crystal	system	method	remark	initial-state ΔBE(O 1s) vs. the O mean in the defect-free film [eV]	initial-state ΔBE(O 1s) vs. the same atom without the defect [eV]
amorphous InGaZnO4	O atom (bonded to 1 In, 1 Ga and 1 Zn; to 1 In, 1 Ga and 2 Zn without the defect; 2.05 Å from the defect) at an O vacancy (charge 0; the missing O was bonded to 2 In, 1 Ga and 1 Zn; nearest metals In at 1.9 Å, Zn at 2.0 Å, Ga at 2.0 Å, In at 2.1 Å and Zn at 3.3 Å)	DFT (r2SCAN)	not checked against measurements; a learned potential made the glass; with the core hole its sign may differ	-0.11	-0.05